Computed values

LDA gives perovskite BaZrO3:Bi,Na (1 Bi_Ba + 1 Na_Ba per 8 f.u.) (stress-free Pm cell, most stable ordering found, pseudocubic frame with a ≤ b ≤ c, single-domain state at 0 K, strain held fixed) (remark: the same calculation in r2SCAN+rVV10 missed its lab check; the cell is polar, so this may be a frozen ferroelectric's response) a lowest principal static dielectric constant of 40.5, an intermediate principal static dielectric constant of 42.1 and a static relative permittivity ε_r (maximum principal value) of 51.0.
r²SCAN predicts that interstitial hydrogen in amorphous indium germanium oxide (In:Ge = 5:1) (q = -1, hydroxyl site: O coordinated by In (2.19 Å), In (2.21 Å), In (2.24 Å), next O 2.44 Å away from H) (remark: a learned potential made the glass; this method's wavenumbers just missed their lab check) has a ν_O-H (harmonic) of 3657 cm^-1, a R_O-H of 0.971 Å and a Bader net charge on hydrogen of 0.58 e.
optB86b-vdW on r2SCAN geometries gives substitutional manganese on the aluminum site (Mn_Al) in hexagonal vanadium aluminum carbide in P63/mmc, no. 194 (remark: not checked against measurements) a defect formation energy of dissolved Mn, chemical potentials fixed by bulk Mn and bulk Al of 1.15 eV.
B2GP-PLYP-D3(BJ)//ωB97X-D3(BJ) gives the gas-phase dissociative electron attachment e⁻ + GaCp3 → GaCp2⁻ (rearranged) + Cp (remark: not checked against measurements) a 0 K thermochemical limit for the reaction of -0.10 eV.
LAK on r2SCAN geometries predicts that a Zn atom (bonded to 4 O; 2.37 Å from the defect) at interstitial H (charge -1; as a hydroxyl; nearest metals Zn at 2.3 Å, Zn at 2.4 Å, Zn at 2.5 Å, Zn at 2.6 Å and In at 2.8 Å) in amorphous In-Ga-Zn oxide (In:Ga:Zn = 2:1:3) (remark: such values missed their lab check; a learned potential made the glass; metals trap two of the electrons, and in HSE06 such forms are almost never as stable as charge +1; includes a lasting rearrangement of the glass) has a ⁶⁷Zn NMR quadrupolar coupling parameter C_Q of 25.6 MHz.
r²SCAN predicts that an O vacancy with added H and Cl near the interface of SiO2 on Si(001) (model 2) (in the silicon, 0.8 Å away from interface 1) (remark: one site in one model; shallow levels aren't counted) has an equilibrium charge state for any Fermi level position in the Si gap of 0.00 e.
r²SCAN gives the F-O pair (F off-centre on a vacant Rh site and interstitial O) in Rh in Fm-3m (108-site supercell) (remark: not checked against measurements; may include binding to the vacancy beside F; the interaction reaches far, so further shells and periodic images may matter; only an order of magnitude, with no vibrational entropy) a base-10 logarithm of the mass-action constant for pair formation at 100 °C (dilute solution, concentrations per host atom) of 16.2 and a base-10 logarithm of the mass-action constant for pair formation at 400 °C (dilute solution, concentrations per host atom) of 8.9.
RPBE//rev-vdW-DF2 predicts that CH3NH adsorbed on the Al/Cu-terminated (001) surface of η2-CuAl, indexed with b < c < a (remark: the same calculation in rev-vdW-DF2 missed its lab check) has a formation energy (gas-phase references: CH4, NH3, H2) of 0.36 eV.
r²SCAN gives gold diffusing interstitially in hexagonal titanium diboride in P6/mmm, no. 191 a QTAIM (Bader) net atomic charge of Au at the saddle point of -0.85 e, a magnetic moment of Au at the transition state of 0 μ_B, a relaxation volume at the saddle point of 28.8 Å^3, a shortest Au-B interatomic distance at the saddle point of 2.09 Å and a shortest Au-Ti interatomic distance at the saddle point of 2.17 Å.
ωB97X-D3(BJ) predicts that the product complex of the gas-phase protolysis Ir(CH2CHCHCH2)Cp + CH3OH → Ir(CH2CHCHCH2)(CH3O) + CpH (singlet state) has a ΔS with respect to the free reactants at 298 K and 1 bar of -160.3 J/(mol K) and a sum of Hirshfeld charges on the atoms of the first reactant of 0.17 e.
TASK on r2SCAN geometries predicts that P63mc ZnO containing 1.2×10²¹ cm⁻³ of Bi_Zn substitutional defects (2.78% of Zn sites) (periodic charge-neutral doping, pristine r2SCAN lattice constants, SOC not included) (remark: not checked against measurements) has a doping-induced energy shift of the bottom level of the split CB edge manifold of -2.351 eV, an unfolding weight of the lowest-energy CBM sublevel of 15 %, a ΔE_C on doping, 2nd-lowest sublevel of the split edge of 0.245 eV and a spectral weight of the second-lowest CBM-derived level of 81 %.
rev-vdW-DF2//r2SCAN+rVV10 gives Ge(110):H, one H on each top Ge atom, after substituting Cl for 6.6 H per nm² (1.36 nm² surface cell) (remark: r2SCAN+rVV10 missed its lab check on level shifts) a modification-induced vacuum level shift, measured against the potential deep inside the slab of 1.49 eV.